Calculated properties

| Crystal | Space group | Method | Formation energy [eV per atom] |
|---|---|---|---|
| CrTiVO₆ | P4₂nm, tetragonal | r2SCAN+U | -2.63 |
| Ba4ScO4 | I4/m | DFT-PBEsol | -2.31 |
| BiCd₂BF₄ | C2, monoclinic | hybrid DFT (HSE06) | -1.97 |
| Pd2Se3 | Pmmn | r2SCAN+rVV10 | -0.31 |